Calculated properties

Formula; Symmetry; Case; Method; Remark; Result
tetragonal Y2Rh3GaGe4; P-4m2, #115; Cd atom occupying a Ga lattice site, site fraction 1/4; PBEsol; -; DOS within ~0.4 eV of EF 0.478 states/eV per atom
Ta2Mo4B3C; Amm2; -; HSE06; -; DOS within ~0.4 eV of EF 0.425 states/eV per atom
MgY2Cu2; P4/mbm; Lu substituting for Y, 25% Lu; HISS; -; DOS within ~0.4 eV of EF 0.694 states/eV per atom
1T-VSe2; -; -; optPBE-vdW; -; "DOS within ~0.4 eV of EF 0.717 states/eV per atom; spin polarisation in the vicinity of the Fermi level 26.63 %; highest spin moment of any atom 0.839 Bohr magnetons"
Y6Rh5Ga; Immm; -; r²SCAN; -; DOS within ~0.4 eV of EF 0.523 states/eV per atom
orthorhombic Ca2IrNi4Sb3; C222, #21; As atom occupying a Sb lattice site (4-fold site), site fraction 1/9; rev-vdW-DF2; -; DOS within ~0.4 eV of EF 0.841 states/eV per atom
hexagonal close-packed Ag; -; substitutional In dopant, site fraction 1/36; HSEsol; doubtful; DOS within ~0.4 eV of EF 0.203 states/eV per atom
orthorhombic Sr2Au4Ge3As; C222, #21; Pb atom occupying a Ge lattice site (4-fold site), site fraction 1/9; PBEsol; -; DOS within ~0.4 eV of EF 0.372 states/eV per atom
tetragonal ZrCuGaGe; P4/nmm, #129; Li atom occupying a Cu lattice site, site fraction 1/8; PBEsol; -; DOS within ~0.4 eV of EF 0.471 states/eV per atom
Sc2Al3SiGe; Cm; -; r²SCAN+SOC; -; DOS within ~0.4 eV of EF 0.290 states/eV per atom
trigonal Mg3Y3PtCuAl; P3, #143; neutral Pt on the Mg site, supercell of 27 atoms; PBEsol; -; DOS within ~0.4 eV of EF 0.700 states/eV per atom
orthorhombic HfTa2NbC4; Pmm2, #25; neutral Hf vacancy, supercell of 32 atoms; SOGGA; -; DOS within ~0.4 eV of EF 0.282 states/eV per atom
rhombohedral Pd3Cu4; R-3, #148; -; HSE06; doubtful; DOS within ~0.4 eV of EF 0.179 states/eV per atom
trigonal WTi2S6; P-31m, #162; -; PBEsol+SOC; -; "DOS within ~0.4 eV of EF 0.555 states/eV per atom; highest spin moment of any atom 0.580 Bohr magnetons; maximum absolute m_orb over all atomic sites 0.048 Bohr magnetons"
orthorhombic MgRhIn2; Cmcm, #63; neutral N interstitial, supercell of 24 atoms; HSE06; -; DOS within ~0.4 eV of EF 0.295 states/eV per atom
tetragonal MgZr2Ir3; P4/mmm, #123; Pt atom occupying an Ir lattice site (next to 6 Ir, 4 Mg and 4 Zr), site fraction 1/12; PBEsol; -; DOS within ~0.4 eV of EF 0.535 states/eV per atom
hexagonal Ti4InSnC2; P-6m2, #187; Al atom occupying an In lattice site, site fraction 1/4; r²SCAN+SOC; -; DOS within ~0.4 eV of EF 0.403 states/eV per atom
CaCuF5; P-1; La substituting for Ca, 1 in 4; HSE06; not the ground state; "DOS within ~0.4 eV of EF 0.051 states/eV per atom; spin polarisation in the vicinity of the Fermi level -100 %; M_tot per cell 7 Bohr magnetons; highest spin moment of any atom 1.242 Bohr magnetons"
orthorhombic Pd4SnPb; Pmn21, #31; -; PBEsol; -; "DOS within ~0.4 eV of EF 0.406 states/eV per atom; energy relative to the composition-weighted average of Pd2Sn and Pd2Pb in their Pnma forms 10.20 meV atom⁻¹"
Pt3In; C2/m; Pb substituting for In, 1 in 8; r²SCAN+rVV10+SOC; -; DOS within ~0.4 eV of EF 0.573 states/eV per atom
tetragonal Sr2RhAuN; P4/mmm, #123; As atom occupying a N lattice site, site fraction 1/6; v2-sregTM; -; DOS within ~0.4 eV of EF 0.401 states/eV per atom
monoclinic Ag2Cu; C2/m, #12; Cd atom occupying an Ag lattice site (site 3 of 3), site fraction 1/24; PBEsol; -; DOS within ~0.4 eV of EF 0.281 states/eV per atom
cubic PdAu7; Fm-3m, #225; Ag atom occupying an Au lattice site (next to 12 Au), x_Ag = 14.3%; r²SCAN+rVV10+SOC; -; DOS within ~0.4 eV of EF 0.305 states/eV per atom
gray antimony (Sb); -; substitutional Y dopant, x_Y = 3.12%; r²SCAN; -; DOS within ~0.4 eV of EF 0.170 states/eV per atom
orthorhombic Ca2Zn3Ga4Si; C222, #21; -; r²SCAN+SOC; -; DOS within ~0.4 eV of EF 0.231 states/eV per atom
orthorhombic Ti5VN3; Cmmm, #65; -; r²SCAN+D3(BJ); -; DOS within ~0.4 eV of EF 0.503 states/eV per atom
tetragonal Ca2Ni4ZnP3; P-4m2, #115; neutral P vacancy (5-fold site), supercell of 30 atoms; EV93; -; DOS within ~0.4 eV of EF 0.500 states/eV per atom
211 MAX phase Ta2AlC; -; -; N12; -; DOS within ~0.4 eV of EF 0.312 states/eV per atom
trigonal V2SnO6; P-31m, #162; neutral Li interstitial, supercell of 27 atoms; r²SCAN; -; "DOS within ~0.4 eV of EF 0.362 states/eV per atom; spin polarisation in the vicinity of the Fermi level 99.77 %; M_tot per cell 7 Bohr magnetons; highest spin moment of any atom 0.981 Bohr magnetons"
cubic Hf3Zn3N; Fd-3m, #227; Ag atom occupying a Zn lattice site (6-fold site), site fraction 1/12; SG4; -; DOS within ~0.4 eV of EF 0.591 states/eV per atom
tetragonal ZrPd2; I4/mmm, #139; neutral C interstitial, supercell of 27 atoms; r²SCAN+SOC; -; DOS within ~0.4 eV of EF 0.467 states/eV per atom
hexagonal Ca5Ir3O12; P-62m, #189; -; vdW-DF-cx; -; DOS within ~0.4 eV of EF 0.536 states/eV per atom